Computed values

At the r2SCAN+D3(BJ) level, C9H5N [P-1] (+1.5% biaxial strain in the (001) plane) shows an E(ε) − E(0) of 0.248 meV atom⁻¹ and a mean in-plane normal stress in the tension-positive convention of 0.248 GPa.